With r2SCAN ΔSCF on r2SCAN+rVV10 geometries, we obtain for a Ta atom (in C8H19N2Ta; bonded to 2 N, and to 3 O of the surface) of the adsorbed product of the step O-H* + O-Ta(NtBu)(NEt2)2* → (O)2Ta(NtBu)(NEt2)* + HNEt2 (earlier: Ta(NtBu)(NEt2)3 binds at O-H and loses NEt2 as HNEt2) on am-InGaZnO₄ with a surface OH concentration of 6.9 per nm² (at a coverage of 0.86/nm²) (remark: not checked against measurements; one small patch, and a learned potential made the glass; the surface is metastable, as it has a lower form; the product may have lower forms; less sure for a transition metal in a compound) a core-level Ta 4f7/2 binding-energy shift (relative to Ta bonded to 4 N in gaseous Ta(NtBu)(NEt2)3) of -0.04 eV, an initial-state part of the Ta 4f7/2 shift (relative to Ta bonded to 4 N in gaseous Ta(NtBu)(NEt2)3) of 0.56 eV and a final-state (screening) part of the Ta 4f7/2 shift (relative to Ta bonded to 4 N in gaseous Ta(NtBu)(NEt2)3) of -0.60 eV.
Calculations on a Ta atom (in Cl3H2NTa; bonded to N and 3 Cl, and to N of the surface) of the adsorbed product of the step N-TaCl4* + NH2 → N-TaCl3(NH2)* + Cl (earlier: TaCl5 binds at N-H and loses Cl as HCl) on θ-TaN(0001), with a full layer of NH in the places of the next N (coverage 1.12 per nm²) with RPBE ΔSCF on r2SCAN+rVV10 geometries (remark: not checked against measurements; an idealized termination; the slab is probably too thin, so it may be 0.4 eV off; the product may have lower forms; less sure for a transition metal in a compound) yield a XPS chemical shift of Ta 4f7/2 vs. Ta bonded to 5 Cl in TaCl₅(g) (adsorbate-free surface work function added) of -6.17 eV.
With HSE06 ΔSCF on r2SCAN+rVV10 geometries, we obtain for a Ta atom (in C8H24N4Ta; bonded to 4 N, and to O of the surface) of the adsorbed product of the step O-H* + Ta(NMe2)5 → O-Ta(NMe2)4* + HNMe2 on (010) β-Ga₂O₃ hydroxylated to 5.8 bridging and 5.8 terminal OH/nm² (at a coverage of 0.73/nm²) (remark: not checked against measurements; the product may have lower forms; less sure for a transition metal in a compound) a Ta 4f7/2 BE shift referenced to Ta bonded to 5 N in the free pentakis(dimethylamino)tantalum molecule of -0.14 eV.
With HSE06 ΔSCF on r2SCAN+rVV10 geometries, we obtain for a Ta atom (bonded to 5 Cl, and to O of the surface) of intact adsorbed TaCl5 on bare, unpassivated (101) surface of the anatase polymorph of TiO₂ (at a coverage of 0.86/nm²) (remark: not checked against measurements; less sure for a transition metal in a compound) a Ta 4f7/2 binding energy shift relative to Ta bonded to 5 Cl in gas-phase TaCl₅ of -1.48 eV.
Calculations on a Ta atom (bonded to 5 Cl, and to O of the surface) of intact adsorbed TaCl5 on bare monoclinic HfO2(-111) (coverage 0.76 per nm²) with PBEsol ΔSCF on r2SCAN+rVV10 geometries (remark: not checked against measurements; less sure for a transition metal in a compound) yield a Ta 4f7/2 binding energy shift relative to Ta bonded to 5 Cl in gas-phase TaCl₅ of -1.80 eV.
With HSE06 ΔSCF on r2SCAN+rVV10 geometries, we obtain for a Ta atom (bonded to 5 N, and to O of the surface) of intact adsorbed Ta(NMe2)5 on hydroxylated monoclinic ZrO2(-111), with 4.5 bridging OH per nm² (coverage 0.75 per nm²) (remark: not checked against measurements; at best metastable, as a reacted form is lower; a bond of the surface opens; less sure for a transition metal in a compound) a Ta 4f7/2 BE shift referenced to Ta bonded to 5 N in the free pentakis(dimethylamino)tantalum molecule of -0.81 eV.
Calculations on a Ta atom (in Cl4Ta; bonded to 4 Cl, and to 4 Al of the surface) of the adsorbed product of the step TaCl5 → TaCl4* + Cl* on bare (111)-oriented aluminum surface (at a coverage of 0.91/nm²) with PBEsol ΔSCF on r2SCAN+rVV10 geometries (remark: not checked against measurements; the product may have lower forms; less sure for a transition metal in a compound) yield a XPS chemical shift of Ta 4f7/2 vs. Ta bonded to 5 Cl in TaCl₅(g) (adsorbate-free surface work function added) of -5.54 eV.